PBEsol predicts that anatase-type TiO₂ with Ti-site co-doping by 2 La and 1 W per 8 formula units (most stable configuration found, cell and ions fully relaxed, P1 symmetry, ideal anatase axes (a ≤ b), single-domain response at fixed strain, T = 0 K) (remark: the same calculation in r2SCAN+rVV10 missed its lab check; the anatase cell is probably only metastable; the anatase cell is partly reconstructed) has a smallest principal value of the zero-frequency dielectric tensor of 16.5, a middle eigenvalue of ε_static of 27.7 and a static relative permittivity εr (maximum principal value) of 45.4.

r2SCAN+rVV10 gives the reaction Cl* + H* → HCl(g) (recombinative desorption) at the two atoms of one dimer (Si-Cl and Si-H) on otherwise clean Ge(001)-(2×1) with a Si top layer (lateral cell area of 2.56 nm²) a ZPE correction to the reaction energy, with separated products as the final state of -0.08 eV.